DFT results

PBEsol predicts that a Cl-for-F substitution (ClF) (site 1 of 2) in Cd4OF6 (space group P42/nmc) (1 in 24) has a substitution energy of 2.40 eV. PBEsol gives W substituting for Nb in Nb2Pd9Bi (space group P4/mmm) (1 in 4) a substitution energy of 1.87 eV.